{"formula": "BaSr2Te2S", "sg": "C2/c", "xc": "GAM", "heat of formation [eV per atom]": -1.51}
{"formula": "Hf4ZrS8Te2", "case": "sheet", "xc": "r2SCAN", "calculated max. energy gap near EF [eV]": 0.368, "calculated HOMO-LUMO gap [eV]": 0.368}
{"formula": "RhNi4Al5", "sg": "P4/mmm", "case": "(101) surface, 8.5 Å film", "xc": "PBEsol", "surface energy per unit area [J/m²]": 2.49}
{"formula": "copper zirconium telluride (Cu2ZrTe3)", "sg": "No. 12", "xc": "r2SCAN", "a-axis length [angstrom]": 20.55, "lattice parameter b [angstrom]": 4.089, "lattice constant c [angstrom]": 7.361}
{"formula": "Pd2Ag2Al", "sg": "I4/mmm", "case": "(110) surface, 6.1 Å film", "xc": "PBEsol", "surface energy per unit area [J/m²]": 1.40}
{"formula": "CoRh2Se2S2", "sg": "Imma", "xc": "BEEF-vdW", "calculated energy band gap [eV]": 0.00}
{"formula": "Ni3Sb2As2", "sg": "P21/c", "case": "(010) surface, 12.7 Å film", "xc": "r2SCAN", "workfunction [eV]": 4.81}
{"formula": "Rb2VCl4Br2", "sg": "No. 139", "xc": "MACE-MPA-0 (machine-learned potential)", "cell volume per atom [Å3/atom]": 31.4}
{"formula": "V6Ge2P", "sg": "P31m", "case": "neutral V vacancy (13-fold site), 27-atom cell", "xc": "HISS", "near-Fermi-level density of states (DOS, window half-width ≈ 0.4 eV) [states/eV per atom]": 0.503}
{"formula": "CoTeI", "sg": "No. 59", "xc": "rVV10", "remark": "without LO-TO splitting", "highest-frequency Γ mode without LO–TO splitting [1/cm]": 232}
{"formula": "zirconium nickel indium selenide (ZrNiInSe3)", "sg": "No. 63", "xc": "optB88-vdW", "near-Fermi-level density of states (DOS, window half-width ≈ 0.4 eV) [states/eV per atom]": 0.590}
{"formula": "SrNiCu2", "sg": "R-3m", "case": "(10-10) surface, 5.9 Å film", "xc": "PET-OMat-S (machine-learned potential)", "surface energy per unit area [J/m²]": 1.21}